DFT results

the reaction AlH2(Me-amd)* → AlH2* + Me-amd* on Al/Cu-terminated θ-CuAl2(101) (Me-amd: N,N'-dimethylacetamidinate) was studied in optB88-vdW//rev-vdW-DF2 (remark: this method puts whole depositions too far uphill), where its surface reaction energy ΔE, each adsorbate in its own cell equals 0.31 eV.